Simulation summary

With HSE06+D3(BJ), we obtain for BiSb3S4Br4 (P1) a bulk modulus of 26 GPa.
Calculations on Pb₃Ge₅ (R3m) with PET-MAD-S 1.6 (machine-learned potential) yield a bulk modulus of 37 GPa.
Calculations on Zr₃Ga (Pm3̄n) with DFT-HSE06 yield a bulk modulus of 106 GPa.
Calculations on Li₂PbGeSe₃S (Cm) with PET-OMat-S (machine-learned potential) yield a bulk modulus of 24 GPa.
With DFT-PBEsol, we obtain for In2Al4Sb3As3 (P3m1) a bulk modulus of 55 GPa.
With DFT-PBEsol, we obtain for PbNb₂GaSb₂ (P4̄m2) a bulk modulus of 121 GPa.
With MACE-MPA-0 (machine-learned potential), we obtain for MgSn₂Te₃ (P3̄m1) a bulk modulus of 40 GPa.
With PET-OMat-S (machine-learned potential), we obtain for Y₂Ni₃P₄ (P4̄m2) a bulk modulus of 131 GPa.